Computed values

gas-phase oxidative addition Ru(PhEt) + SiH2Cl2 → RuH(SiHCl2)(PhEt), PhEt: ethylbenzene by ωB97X-D3(BJ) (ωB97X-V for some structures) → reaction entropy at 298 K and 1 bar -194.5 J/(mol K), zero-point contribution to the reaction enthalpy 8.8 kJ/mol
gas-phase silylation reaction WF6 + Si2H6 → W(SiH3)F5 + SiH3F by ωB97X-D3(BJ) → reaction entropy at 298 K and 1 bar 31.7 J/(mol K), zero-point contribution to the reaction enthalpy 2.3 kJ/mol
O-atom transfer PtCl2(CO)(g) + N2O(g) → PtOCl2(CO)(g) + N2(g) by ωB97X-D3(BJ) → reaction entropy at 298 K and 1 bar 9.9 J/(mol K), zero-point contribution to the reaction enthalpy -9.0 kJ/mol
the gas-phase silylation Zn(C2H5)2 + SiHCl3 → Zn(SiCl3)(C2H5) + C2H6 by ωB97X-D3(BJ) → reaction entropy at 298 K and 1 bar -11.4 J/(mol K), zero-point contribution to the reaction enthalpy 6.1 kJ/mol
gas-phase addition Mo((CH3)3CN)2(N(CH3)2)2 + NH3 → Mo((CH3)3CNH)((CH3)3CN)(N(CH3)2)2(NH2) by ωB97X-D3(BJ) → reaction entropy at 298 K and 1 bar -191.8 J/(mol K), zero-point contribution to the reaction enthalpy 16.0 kJ/mol
gas-phase abstraction from Ga(C2H5)3 by atomic hydrogen to form Ga(CH3CH)(C2H5)2 and H2 by ωB97X-D3(BJ) → reaction entropy at 298 K and 1 bar 26.7 J/(mol K), zero-point contribution to the reaction enthalpy -7.1 kJ/mol
reaction of WO2Cl2 with HCOOH to form WO2(HCOO)Cl and HCl in the gas phase by ωB97X-D3(BJ) → reaction entropy at 298 K and 1 bar -26.5 J/(mol K), zero-point contribution to the reaction enthalpy -10.7 kJ/mol
gas-phase ligand-exchange reaction MoOF4 + AlI3 → MoOF3I + AlFI2 by ωB97X-D3(BJ) → reaction entropy at 298 K and 1 bar 25.3 J/(mol K), zero-point contribution to the reaction enthalpy -0.6 kJ/mol
the gas-phase silylation MoBr4 + SiH4 → Mo(SiH3)Br3 + HBr by ωB97X-D3(BJ) → reaction entropy at 298 K and 1 bar 18.6 J/(mol K), zero-point contribution to the reaction enthalpy -2.6 kJ/mol
the gas-phase abstraction SiH2Cl2 + SiCl3 → SiH2Cl + SiCl4 by ωB97X-D3(BJ) → reaction entropy at 298 K and 1 bar -13.1 J/(mol K), zero-point contribution to the reaction enthalpy -4.4 kJ/mol
gas-phase addition reaction of MoOCl3 with BH3 giving MoH(BH2O)Cl3 by ωB97X-D3(BJ) (ωB97X-V for some structures) → reaction entropy at 298 K and 1 bar -165.0 J/(mol K), zero-point contribution to the reaction enthalpy 15.1 kJ/mol
gas-phase reaction MoF6 + Si(NH2)(OSiH3)3 → Mo(NH2)F5 + SiF(OSiH3)3, second reactant: a molecular model of an amino group on oxide; surface modeled: silicon oxynitride by ωB97X-D3(BJ) → reaction entropy at 298 K and 1 bar 4.4 J/(mol K), zero-point contribution to the reaction enthalpy 3.5 kJ/mol
gas-phase oxidative-addition pathway from RhCl(PF3) + HCl to RhHCl2(PF3) by ωB97X-D3(BJ) → reaction entropy at 298 K and 1 bar -144.7 J/(mol K), zero-point contribution to the reaction enthalpy 9.4 kJ/mol
the gas-phase reaction HfCpCl3 + cyclo[NHSiH2NHSiH2] → Hf(cyclo[NSiH2NHSiH2])CpCl2 + HCl, second reactant: a molecular model of a silazane ring of two Si; surface modeled: silicon nitride by ωB97X-D3(BJ) (remark: a structure keeps a stray imaginary mode) → reaction entropy at 298 K and 1 bar -28.3 J/(mol K), zero-point contribution to the reaction enthalpy -10.5 kJ/mol
the gas-phase silylation Ta((CH3)3CN)(N(CH3)2)3 + Si2H6 → Ta((CH3)3CN)(N(CH3)2)2(SiH3) + SiH3N(CH3)2 by ωB97X-D3(BJ) → reaction entropy at 298 K and 1 bar 42.5 J/(mol K), zero-point contribution to the reaction enthalpy 2.7 kJ/mol
insertion ZrCl4(g) + SiH2(g) → Zr(SiH2Cl)Cl3(g) by ωB97X-D3(BJ) (remark: the bond is only partly broken in the product) → reaction entropy at 298 K and 1 bar -141.1 J/(mol K), zero-point contribution to the reaction enthalpy 14.7 kJ/mol
the gas-phase silylation Al(CH3)2Cl + SiH2Cl2 → Al(SiHCl2)(CH3)Cl + CH4 by ωB97X-D3(BJ) → reaction entropy at 298 K and 1 bar -13.1 J/(mol K), zero-point contribution to the reaction enthalpy 4.5 kJ/mol
the gas-phase protolysis AlF3 + HN(CH3)2 → Al(N(CH3)2)F2 + HF by ωB97X-D3(BJ) → reaction entropy at 298 K and 1 bar -16.7 J/(mol K), zero-point contribution to the reaction enthalpy -8.1 kJ/mol
gas-phase protolytic ligand exchange between TiF4 and CH3CH(CH3)OH forming Ti(CH3CH(CH3)O)F3 and HF by ωB97X-D3(BJ) → reaction entropy at 298 K and 1 bar -11.9 J/(mol K), zero-point contribution to the reaction enthalpy -7.1 kJ/mol
gas-phase ligand-exchange reaction WCl5 + SiH2I2 → WCl4I + SiH2ClI by ωB97X-D3(BJ) → reaction entropy at 298 K and 1 bar 10.7 J/(mol K), zero-point contribution to the reaction enthalpy 0.8 kJ/mol
reaction of SiCl(CH3)3 with HI to form SiI(CH3)3 and HCl in the gas phase by ωB97X-D3(BJ) → reaction entropy at 298 K and 1 bar -1.3 J/(mol K), zero-point contribution to the reaction enthalpy 2.3 kJ/mol
the gas-phase protolysis HfI4 + HCl → HfClI3 + HI by ωB97X-D3(BJ) → reaction entropy at 298 K and 1 bar 18.4 J/(mol K), zero-point contribution to the reaction enthalpy -2.1 kJ/mol
gas-phase reaction Al(CH3CH(CH3)O)(CH3)2 + cyclo[OSiH2OSiH2OSiH2OSiH2] → Al(OSiH2OSiH2OSiH2OSiH2OCH(CH3)2)(CH3)2, second reactant: a molecular model of a siloxane ring of four Si; surface modeled: silica by ωB97X-D3(BJ) (remark: the new group bends back onto the metal, which a surface may not allow; the bond is only partly broken in the product) → reaction entropy at 298 K and 1 bar -223.9 J/(mol K), zero-point contribution to the reaction enthalpy 10.6 kJ/mol
gas-phase oxygen transfer Ru(PhEt) + N2O → RuO(PhEt) + N2, PhEt: ethylbenzene by ωB97X-D3(BJ) (ωB97X-V for some structures) → reaction entropy at 298 K and 1 bar -13.2 J/(mol K), zero-point contribution to the reaction enthalpy -0.7 kJ/mol
gas-phase reaction CoCp(CO)2 + Si(NH2)4 → Co(NHSi(NH2)3)(CO)2 + CpH, second reactant: a molecular model of an amino group; surface modeled: silicon nitride by ωB97X-D3(BJ) (remark: the new group bends back onto the metal, which a surface may not allow; a ground state's spin is unsure) → reaction entropy at 298 K and 1 bar 37.6 J/(mol K), zero-point contribution to the reaction enthalpy -9.6 kJ/mol
the gas-phase oxidative addition Ru(Me-amd)2(CO) + NH3 → RuH(Me-amd)2(NH2)(CO), Me-amd: N,N'-dimethylacetamidinate by ωB97X-D3(BJ) (remark: a species has a lower, rearranged form) → reaction entropy at 298 K and 1 bar -174.9 J/(mol K), zero-point contribution to the reaction enthalpy 6.9 kJ/mol
gas-phase silylation reaction AlH(CH3)2 + Si2Cl6 → AlH(SiCl3)(CH3) + SiCl3CH3 by ωB97X-D3(BJ) → reaction entropy at 298 K and 1 bar 15.0 J/(mol K), zero-point contribution to the reaction enthalpy 4.4 kJ/mol
gas-phase protolytic ligand exchange between TaF5 and HN(CH3)2 forming Ta(N(CH3)2)F4 and HF by ωB97X-D3(BJ) → reaction entropy at 298 K and 1 bar -10.2 J/(mol K), zero-point contribution to the reaction enthalpy -8.6 kJ/mol
gas-phase ligand-exchange reaction WCl6 + AlH3 → WHCl5 + AlH2Cl by ωB97X-D3(BJ) → reaction entropy at 298 K and 1 bar 46.5 J/(mol K), zero-point contribution to the reaction enthalpy 9.4 kJ/mol
gas-phase silylation reaction WCl5 + Si2H6 → W(SiH3)Cl4 + SiH3Cl by ωB97X-D3(BJ) → reaction entropy at 298 K and 1 bar 16.6 J/(mol K), zero-point contribution to the reaction enthalpy 3.4 kJ/mol
gas-phase protolysis Ta((CH3)3CN)(N(CH3)2)3 + HCl → Ta((CH3)3CN)(N(CH3)2)2Cl + HN(CH3)2 by ωB97X-D3(BJ) → reaction entropy at 298 K and 1 bar 32.5 J/(mol K), zero-point contribution to the reaction enthalpy 15.3 kJ/mol
gas-phase oxidative addition MoCp(CO)(NO) + HI → MoHCpI(CO)(NO) by ωB97X-D3(BJ) (ωB97X-V for some structures) → reaction entropy at 298 K and 1 bar -154.2 J/(mol K), zero-point contribution to the reaction enthalpy 12.4 kJ/mol